First-principles data

| formula | space group | case | lab value | functional | remark | result |
|---|---|---|---|---|---|---|
| r-BN | R3m | atomically thin sheet, number of layers: 4 | - | LDA | - | cleavage energy 0.16 J/m2 |
| (11-20) Li2CdZnP2 surface | R3m | d_slab = 4.2 Å | - | PBE | - | ionization energy 4.21 eV |
| ScInAlGaO6 | R3 | - | - | PBEsol | - | hole mass (harmonic mean over directions) 1.780 m_e; energy of mixing from ScInAl2O6 and ScInGa2O6 in the R3 structure 6.579 meV/atom |
| (110) cubic LaH2 surface | - | d_slab = 9.9 Å | - | PBEsol | - | distance between the film's outermost nuclei 7.837 Å; shortest distance between two atoms 2.289 Å |
| zinc blende GaAs | - | Cd on the Ga site, 1-in-16 replacement | - | PET-OMat-S (machine-learned potential) | - | substitution energy 0.78 eV |
| wurtzite ZnS | P63mc | (11-20) surface, 7.7 Å film | - | revPBE | doubtful: it includes the strain energy of another functional's geometry | surface energy 0.27 J/m2 |
| Cd6S5Se | P3m1 | - | - | PBE0 | - | theoretical widest gap near the Fermi level 2.523 eV; theoretical gap between filled and empty levels 2.523 eV |
| InGaO3 | R-3 | - | InGaO3 (β-Ga2O3 type, C2/m): band gap = 3.3 eV (approximate) | PBE | - | theoretical widest gap near the Fermi level 1.451 eV; theoretical gap between filled and empty levels 1.451 eV |